crystal; case; functional; remark; nearest-neighbour Ta–Rh spacing (minimum) [angstrom]; d_min(Ta-Ta) [angstrom]; Bader-analysis charge state of the tantalum solute (negative = electrons gained) [e]; change in grain boundary normal expansion with respect to the clean boundary [angstrom]
Ta at the Σ3(112)[1-10] symmetric tilt GB in fcc Rh; substituting for Rh, 5.65 solute atoms per nm²; DFT (r2SCAN); the solute's site lies off the boundary plane; 2.68; 2.69; 1.36; 0.10